First-principles data

At the SevenNet-0 (machine-learned potential) level, the (010) surface of HfZrCN [No. 11] (slab thickness = 4.9 Å) shows a surface energy γ of 2.8 J m-2. According to PBE+D3(BJ), the (112̄0) surface of Ga₃Al₂PAs₄ [No. 160] (slab thickness = 4.0 Å) (remark: doubtful: it includes the strain energy of another functional's geometry) has a surface energy γ of 0.8 J m-2.